Computed values

Q: What does r²SCAN give for an O atom (bonded to 1 In and 2 Zn; 2.99 Å from the defect) at an O vacancy holding one H (charge +1; as H on metal; the missing O was bonded to 2 Ga and 2 Zn; nearest metals Zn at 1.7 Å, Ga at 1.7 Å, Ga at 2.3 Å, Zn at 2.6 Å and Zn at 3.6 Å) in InGaZnO₄ with an amorphous structure (remark: such values missed their lab check; a learned potential made the glass)?
A: The oxygen-17 quadrupolar coupling C_Q is 4.65 MHz and the η (EFG) is 0.30.